Computed values

Crystal	Case	Theory	Remark	Result
a-InGaZnO (In:Ga:Zn = 1:3:2)	Ga atom (bonded to 5 O at 1.88 to 1.97 Å), pristine, quenched model 5	LAK on r2SCAN geometries	such values missed their lab check; a learned potential made the glass	⁷¹Ga NMR quadrupolar coupling parameter C_Q 11.3 MHz
amorphous gallium-zinc oxide (2:1 Ga:Zn)	Ga atom (bonded to 5 O at 1.87 to 2.19 Å), pristine, quenched model 1	HSE06 on r2SCAN geometries	such values missed their lab check; a learned potential made the glass	⁷¹Ga NMR quadrupolar coupling parameter C_Q 8.4 MHz
low-density non-crystalline InGaZnO₄ (mass density 5.24 g/cm³)	Ga atom (bonded to 4 O; 3.19 Å from the defect) at an O vacancy (charge +2; the missing O was bonded to 2 In and 1 Ga; nearest metals In at 2.4 Å, Ga at 2.5 Å, In at 2.6 Å, Ga at 3.2 Å and In at 3.4 Å)	LAK on r2SCAN geometries	such values missed their lab check; a learned potential made the glass	⁷¹Ga NMR quadrupolar coupling parameter C_Q -22.3 MHz
amorphous In-Ga-Zn oxide (In:Ga:Zn = 4:1:1)	Ga atom (bonded to 6 O; 2.44 Å from the defect) at interstitial H (charge +1; as a hydroxyl; nearest metals Ga at 2.4 Å, In at 2.6 Å, In at 2.6 Å, In at 2.9 Å and Ga at 3.2 Å)	LAK on r2SCAN geometries	such values missed their lab check; a learned potential made the glass	⁷¹Ga NMR quadrupolar coupling parameter C_Q 5.0 MHz
amorphous Ga2O3	Ga atom (bonded to 5 O; 3.05 Å from the defect) at an O vacancy (charge 0; the missing O was bonded to 2 Ga; nearest metals Ga at 1.3 Å, Ga at 1.6 Å, Ga at 3.0 Å, Ga at 3.5 Å and Ga at 3.7 Å)	DFT-r2SCAN	such values missed their lab check; a learned potential made the glass; includes a lasting rearrangement of the glass	⁷¹Ga NMR quadrupolar coupling parameter C_Q 22.5 MHz; asymmetry parameter η of the electric field gradient tensor 0.77
amorphous indium-gallium oxide (1:2 In:Ga)	Ga atom (bonded to 5 O; to 6 O without the defect; 3.82 Å from the defect) at an O vacancy (charge +2; the missing O was bonded to 1 In and 2 Ga; nearest metals In at 1.9 Å, Ga at 2.0 Å, Ga at 2.1 Å, In at 3.3 Å and In at 3.4 Å)	HSE06 on r2SCAN geometries	such values missed their lab check; a learned potential made the glass; includes a lasting rearrangement of the glass	⁷¹Ga NMR quadrupolar coupling parameter C_Q -21.4 MHz
a-InGaZnO (In:Ga:Zn = 3:2:1)	Ga atom (bonded to 4 O at 1.79 to 1.90 Å) (the higher in coupling of 2 such), pristine, quenched model 1	DFT-r2SCAN	such values missed their lab check; a learned potential made the glass	⁷¹Ga NMR quadrupolar coupling parameter C_Q 16.8 MHz; asymmetry parameter η of the electric field gradient tensor 0.22
a-InGaZnO (In:Ga:Zn = 3:1:1)	Ga atom (neighbours O at 1.88, 1.90, 1.93 and 2.03 Å; H at 1.66 Å; nearest metal Zn at 2.89 Å; 1.66 Å from the defect) at an O vacancy holding two H (charge 0; as two H on metals; the missing O was bonded to 3 In and 1 Ga; nearest metals Ga at 1.8 Å, In at 2.3 Å, In at 2.7 Å, In at 2.7 Å and In at 3.4 Å)	LAK on r2SCAN geometries	such values missed their lab check; a learned potential made the glass	⁷¹Ga NMR quadrupolar coupling parameter C_Q 5.5 MHz; asymmetry parameter η of the electric field gradient tensor 0.43
a-InGaZnO (In:Ga:Zn = 3:1:2)	Ga atom (bonded to 4 O; 2.92 Å from the defect) at interstitial H (charge -1; as H on metal; nearest metals In at 1.7 Å, Ga at 2.9 Å, In at 3.0 Å, In at 3.4 Å and In at 3.4 Å)	HSE06 on r2SCAN geometries	such values missed their lab check; a learned potential made the glass; usually not the lowest form at this charge; the sign means little, as η is near 1	⁷¹Ga NMR quadrupolar coupling parameter C_Q -10.1 MHz
amorphous In-Ga-Zn oxide (In:Ga:Zn = 2:1:1)	Ga atom (bonded to 5 O at 1.84 to 2.27 Å), defect-free, quenched sample 3	HSE06 on r2SCAN geometries	such values missed their lab check; a learned potential made the glass	⁷¹Ga NMR quadrupolar coupling parameter C_Q 12.2 MHz
a-InGaZnO (In:Ga:Zn = 5:1:6)	Ga atom (neighbours O at 1.83, 1.86 and 1.88 Å; H at 1.57 Å; nearest metal In at 3.05 Å; 1.57 Å from the defect) at an O vacancy holding one H (charge -1; as H on metal; the missing O was bonded to 1 In, 1 Ga and 1 Zn; nearest metals In at 1.7 Å, In at 2.0 Å, In at 2.3 Å, Zn at 2.3 Å and Zn at 3.7 Å)	HSE06 on r2SCAN geometries	such values missed their lab check; a learned potential made the glass; the structure isn't a minimum in HSE06; metals trap two of the electrons, and in HSE06 such forms are almost never as stable as charge +1	⁷¹Ga NMR quadrupolar coupling parameter C_Q -17.9 MHz; asymmetry parameter η of the electric field gradient tensor 0.53
amorphous Ga-Zn oxide (Ga:Zn = 5:1)	Ga atom (bonded to 4 O; to 5 O without the defect; 2.37 Å from the defect) at an O vacancy (charge +2; the missing O was bonded to 4 Ga; nearest metals Ga at 1.9 Å, Ga at 2.1 Å, Ga at 2.2 Å, Ga at 2.4 Å and Ga at 3.6 Å)	DFT-r2SCAN	such values missed their lab check; a learned potential made the glass	⁷¹Ga NMR quadrupolar coupling parameter C_Q 10.2 MHz; asymmetry parameter η of the electric field gradient tensor 0.81
a-InGaZnO (In:Ga:Zn = 1:1:4)	Ga atom (bonded to 4 O; 2.48 Å from the defect) at interstitial H (charge -1; as a hydroxyl; nearest metals Zn at 2.4 Å, Zn at 2.5 Å, Ga at 2.5 Å, Ga at 2.8 Å and In at 3.2 Å)	LAK on r2SCAN geometries	such values missed their lab check; a learned potential made the glass; it may ionize in a larger cell; metals trap two of the electrons, and in HSE06 such forms are almost never as stable as charge +1; includes a lasting rearrangement of the glass	⁷¹Ga NMR quadrupolar coupling parameter C_Q 18.9 MHz
amorphous indium-gallium oxide (1:5 In:Ga)	Ga atom (bonded to 5 O; 3.44 Å from the defect) at an O vacancy (charge 0; the missing O was bonded to 4 Ga; nearest metals Ga at 1.3 Å, Ga at 1.6 Å, Ga at 2.3 Å, Ga at 2.3 Å and Ga at 3.4 Å)	HSE06 on r2SCAN geometries	such values missed their lab check; a learned potential made the glass	⁷¹Ga NMR quadrupolar coupling parameter C_Q 12.9 MHz
amorphous In-Ga oxide (In:Ga = 1:1)	Ga atom (bonded to 5 O; 2.79 Å from the defect) at interstitial H (charge -1; as a hydroxyl; nearest metals Ga at 2.5 Å, In at 2.6 Å, Ga at 2.8 Å, In at 3.2 Å and In at 3.3 Å)	HSE06 on r2SCAN geometries	such values missed their lab check; a learned potential made the glass; metals trap two of the electrons, and in HSE06 such forms are almost never as stable as charge +1	⁷¹Ga NMR quadrupolar coupling parameter C_Q 18.0 MHz
amorphous gallium-zinc oxide (1:1 Ga:Zn)	Ga atom (bonded to 4 O at 1.82 to 1.88 Å), pristine, quenched model 2	r2SCAN with semicore states	such values missed their lab check; a learned potential made the glass	⁷¹Ga NMR quadrupolar coupling parameter C_Q 15.3 MHz
a-InGaZnO (In:Ga:Zn = 4:2:3)	Ga atom (bonded to 4 O; 3.95 Å from the defect) at an O vacancy holding two H (charge 0; as two H on metals; the missing O was bonded to 3 In; nearest metals In at 2.0 Å, In at 2.2 Å, In at 2.3 Å, Ga at 3.0 Å and Zn at 3.1 Å)	LAK on r2SCAN geometries	such values missed their lab check; a learned potential made the glass	⁷¹Ga NMR quadrupolar coupling parameter C_Q 21.7 MHz
amorphous In-Ga-Zn oxide (In:Ga:Zn = 1:3:6)	Ga atom (neighbours O at 1.78, 1.80 and 1.85 Å; H at 1.78 Å; nearest metal Zn at 3.04 Å; 1.78 Å from the defect) at an O vacancy holding one H (charge -1; as H on metal; the missing O was bonded to 1 Ga and 3 Zn; nearest metals Ga at 1.8 Å, Zn at 1.9 Å, Zn at 2.2 Å, Zn at 2.6 Å and Zn at 3.3 Å)	HSE06 on r2SCAN geometries	such values missed their lab check; a learned potential made the glass; metals trap two of the electrons, and in HSE06 such forms are almost never as stable as charge +1	⁷¹Ga NMR quadrupolar coupling parameter C_Q 28.9 MHz; asymmetry parameter η of the electric field gradient tensor 0.83
a-InGaZnO (In:Ga:Zn = 2:2:1)	Ga atom (bonded to 4 O at 1.79 to 1.87 Å), pristine, quenched model 1	LAK on r2SCAN geometries	such values missed their lab check; a learned potential made the glass	⁷¹Ga NMR quadrupolar coupling parameter C_Q 14.8 MHz